1. monoclinic HfO2 (P21/c), Ca on Hf's site next to Ti on Hf's site, charge -1, spin 1/2, about C1 symmetry, nucleus: Hf with 7 O at 1.98 to 2.30 Å, 2.18 Å from the atom with the most spin: PBEsol on HSE06 geometries (remark: this charge is never the stable one; the isotropic part lacks core polarization) isotropic ¹⁷⁷Hf hyperfine coupling a -14.5 MHz, axial ¹⁷⁷Hf hyperfine coupling b (A∥ = a + 2b) 0.67 MHz